* ZrMnIn5 (space group P4/mmm): DFT-r2SCAN states at the Fermi level 0.32 per eV per atom
* Y2NiGe (space group P21/m): DFT-r2SCAN states at the Fermi level 0.26 per eV per atom
* AlCuPt2La (space group No. 119): DFT-r2SCAN states at the Fermi level 0.41 per eV per atom
* NbTa8 (space group No. 139): DFT-r2SCAN states at the Fermi level 1.30 per eV per atom
* Hf2Cu2Sn (space group P4/mbm): DFT-r2SCAN states at the Fermi level 0.30 per eV per atom
* AlZnB (space group No. 164): DFT-r2SCAN states at the Fermi level 0.19 per eV per atom
* La2Ir3ZnP4 (space group P-4m2): DFT-r2SCAN states at the Fermi level 0.33 per eV per atom
* BiNb2Ti6 (space group No. 11): DFT-r2SCAN states at the Fermi level 0.88 per eV per atom